Calculated properties

Within optB88-vdW, SrPbCl4 (P4/mmm, #123) is found to have a Debye temperature from elastic constants of 187.7 K.